DFT results

CoO(100) at zero adsorbate coverage, reaction Co(HCOO)2* + 2 H* (on O) → Co vacancy holding 2 H + Co(HCOO)2(g) at a top Co atom (originally bonded to 5 O), 1.42 nm² cell by RPBE//r²SCAN+rVV10 (remark: not checked against measurements; a structure isn't fully relaxed; its electronic state is in doubt) => energy required for desorption of the etch product 1.35 eV
CoCl2 surface with (10-14) orientation, reaction Co(HCOO)* + Cl* → Co vacancy + CoCl(HCOO)(g) at a top Co atom (originally bonded to 5 Cl), 1.49 nm² cell by rev-vdW-DF2//r²SCAN+rVV10 (remark: not checked against measurements) => energy required for desorption of the etch product 2.23 eV
chlorinated monoclinic HfO2(-111), with 9.2 Cl per nm², reaction Hf(CH3)2* + 2 Cl* → Hf vacancy + HfCl2(CH3)2(g) at a top Hf atom (originally bonded to 4 O and 3 Cl), 1.31 nm² cell by r²SCAN+rVV10 (remark: not checked against measurements; includes the strain of a crowded layer; may include a rearrangement of the surface) => energy required for desorption of the etch product 1.71 eV
ZrF4 (β polymorph), (100) surface, reaction Zr(HCOO)3* + F* → Zr vacancy + ZrF(HCOO)3(g) at a top Zr atom (originally bonded to 6 F), 1.54 nm² cell by ωB97M-V//r²SCAN+rVV10 (remark: not checked against measurements) => energy required for desorption of the etch product 5.10 eV